Simulation summary

## gallium nitride GaN, Fe–vacancy complex (Fe_Ga–V_Ga), charge -3, spin 5/2, about C1 symmetry, nucleus: Ga with 4 N at 1.85 to 1.99 Å, 3.14 Å from the atom with the most spin
r2SCAN on HSE06 geometries results
remark: the isotropic part lacks core polarization; in a test radical the isotropic part was over 25% off the all-electron value
⁶⁹Ga isotropic hyperfine coupling: 22.8 MHz
⁶⁹Ga anisotropic hyperfine parameter b (A∥ = a + 2b): 1.66 MHz